## PdAg4Cd2In (R-3m), at 4.5 GPa
PBE results
density of states within about 0.2 eV of the Fermi energy: 0.278 states/eV per atom

## BiFeO<sub>3</sub> (R3m)
revPBE results
density of states within about 0.2 eV of the Fermi energy: 0.504 states/eV per atom
electron spin polarization in an energy window around E<sub>F</sub>: -56.99 %
maximum local spin moment: 2.966 μB
experiment: BiFeO3 (perovskite, R3c): ordered moment = 3.7 μB (for Fe, neutron diffraction)

## HfNb<sub>2</sub>N<sub>3</sub> (P-3m1)
PBEsol results
density of states within about 0.2 eV of the Fermi energy: 0.418 states/eV per atom

## SrBaRu<sub>2</sub>O<sub>6</sub> (Fm-3m), at a pressure of 2 GPa
PBEsol results
density of states within about 0.2 eV of the Fermi energy: 0.591 states/eV per atom
electron spin polarization in an energy window around E<sub>F</sub>: 11.09 %
maximum local spin moment: 0.926 μB

## Ti<sub>3</sub>MoN<sub>2</sub> (Imm2), uniaxial strain ∥ [010]: -0.75%
r2SCAN results
density of states within about 0.2 eV of the Fermi energy: 0.643 states/eV per atom

## LiYAgP<sub>2</sub> (Pmmm)
PBEsol results
density of states within about 0.2 eV of the Fermi energy: 0.390 states/eV per atom

## PtSi (P2<sub>1</sub>3), fixed CoSi cell
PBE results
density of states within about 0.2 eV of the Fermi energy: 0.246 states/eV per atom

## HFeSe<sub>2</sub> (Pnnm), biaxially strained by +1% in the (001) plane
PBE results
remark: doubtful
density of states within about 0.2 eV of the Fermi energy: 0.473 states/eV per atom
electron spin polarization in an energy window around E<sub>F</sub>: -11.71 %

## TiTa<sub>2</sub>Nb<sub>2</sub>N<sub>5</sub> (I4/mmm)
PBE results
remark: doubtful
density of states within about 0.2 eV of the Fermi energy: 0.467 states/eV per atom

## ordered W<sub>0.5</sub>Mo<sub>0.5</sub>N (P-3m1), biaxially strained by -1% in the (0001) plane
rSCAN results
density of states within about 0.2 eV of the Fermi energy: 0.424 states/eV per atom
avg. Fermi velocity v<sub>F</sub>: 7.659 10⁵ m/s

## purple plague (AuAl<sub>2</sub>) (Fm-3m)
PBE results
density of states within about 0.2 eV of the Fermi energy: 0.306 states/eV per atom
avg. Fermi velocity v<sub>F</sub>: 10.88 10⁵ m/s
G<sub>Hill</sub>: 40.22 GPa
polycrystalline Young's modulus (Hill): 107.2 GPa
elastic stiffness constant C<sub>11</sub>: 144.0 GPa
elastic stiffness constant C<sub>12</sub>: 88.13 GPa

## NiMn<sub>2</sub>Zn (P4/mmm)
r2SCAN results
density of states within about 0.2 eV of the Fermi energy: 0.411 states/eV per atom
avg. Fermi velocity v<sub>F</sub>: 4.888 10⁵ m/s
electron spin polarization in an energy window around E<sub>F</sub>: -16.05 %
maximum local spin moment: 3.780 μB

## YbGeP<sub>2</sub> (P3m1), at a pressure of 2 GPa
r2SCAN results
remark: doubtful
density of states within about 0.2 eV of the Fermi energy: 0.322 states/eV per atom

## MnCoNi<sub>2</sub> (F-43m)
optB88-vdW results
density of states within about 0.2 eV of the Fermi energy: 1.559 states/eV per atom
avg. Fermi velocity v<sub>F</sub>: 1.411 10⁵ m/s
electron spin polarization in an energy window around E<sub>F</sub>: -52.05 %
maximum local spin moment: 3.125 μB

## MnCu<sub>3</sub> (Cmmm), uniaxial strain ∥ [010]: -0.75%
PBEsol results
remark: not the ground state
density of states within about 0.2 eV of the Fermi energy: 0.469 states/eV per atom
avg. Fermi velocity v<sub>F</sub>: 4.301 10⁵ m/s
electron spin polarization in an energy window around E<sub>F</sub>: -30.57 %
maximum local spin moment: 3.168 μB
strain energy per atom: 0.188 meV atom⁻¹
uniaxial stress σ (positive in tension): -0.569 GPa

## Li<sub>2</sub>AuIn (F-43m), at a pressure of 5 GPa
r2SCAN+SOC results
density of states within about 0.2 eV of the Fermi energy: 0.274 states/eV per atom
avg. Fermi velocity v<sub>F</sub>: 11.15 10⁵ m/s

## IrRu3Si4 (Pm)
LDA results
density of states within about 0.2 eV of the Fermi energy: 0.493 states/eV per atom

## Cr<sub>2</sub>TiS<sub>4</sub> (C2/m), uniaxial strain ∥ [001]: +2%
PBEsol results
density of states within about 0.2 eV of the Fermi energy: 0.517 states/eV per atom
electron spin polarization in an energy window around E<sub>F</sub>: 29.32 %
maximum local spin moment: 2.449 μB
strain energy per atom: 2.327 meV atom⁻¹
uniaxial stress σ (positive in tension): 2.324 GPa

## Ti<sub>5</sub>CN<sub>4</sub> (I4/m), fixed Hf<sub>5</sub>CN<sub>4</sub> cell
LDA results
density of states within about 0.2 eV of the Fermi energy: 0.465 states/eV per atom

## BaSnSO<sub>6</sub> (F-43m)
PBEsol results
remark: doubtful
density of states within about 0.2 eV of the Fermi energy: 0.276 states/eV per atom

## ordered Al<sub>0.5</sub>In<sub>0.5</sub> (P-6m2)
PBE+D3 results
density of states within about 0.2 eV of the Fermi energy: 0.454 states/eV per atom

## WCrB<sub>8</sub> (C2/m)
PBEsol results
density of states within about 0.2 eV of the Fermi energy: 0.115 states/eV per atom

## NaBe<sub>2</sub>Ge<sub>2</sub> (P4/nmm)
WC results
remark: doubtful
density of states within about 0.2 eV of the Fermi energy: 0.259 states/eV per atom

## Ga<sub>3</sub>PBi<sub>2</sub> (Imm2)
PBE results
density of states within about 0.2 eV of the Fermi energy: 0.088 states/eV per atom

## Co4TiGe (P-6m2)
LAK results
density of states within about 0.2 eV of the Fermi energy: 0.780 states/eV per atom

## Ni<sub>3</sub>S<sub>2</sub> (R32), biaxially strained by +3% in the (0001) plane
rev-vdW-DF2 results
density of states within about 0.2 eV of the Fermi energy: 0.442 states/eV per atom
strain energy per atom: 19.09 meV atom⁻¹
average of the two in-plane principal stresses (tension taken as positive): 7.436 GPa

## ordered CdS<sub>0.8</sub>Te<sub>0.2</sub> (R-3m)
LDA results
density of states within about 0.2 eV of the Fermi energy: 0.148 states/eV per atom

## TaSnS<sub>3</sub>Se, two-dimensional (2D) nanosheet
PBE results
density of states within about 0.2 eV of the Fermi energy: 0.376 states/eV per atom

## PdPtSbNa (P3m1), fixed PdPtSbBi cell
revTPSS results
density of states within about 0.2 eV of the Fermi energy: 0.553 states/eV per atom
avg. Fermi velocity v<sub>F</sub>: 4.879 10⁵ m/s

## Ag<sub>5</sub>InSn<sub>2</sub> (Pmm2), at a pressure of 1 GPa
SCAN results
density of states within about 0.2 eV of the Fermi energy: 0.247 states/eV per atom

## SnPbZrRuO6 (Imm2)
r2SCAN results
density of states within about 0.2 eV of the Fermi energy: 0.231 states/eV per atom
electron spin polarization in an energy window around E<sub>F</sub>: -100 %
maximum local spin moment: 1.444 μB

## WNbS<sub>4</sub> (P-6m2), biaxially strained by +1% in the (0001) plane
LDA results
density of states within about 0.2 eV of the Fermi energy: 0.434 states/eV per atom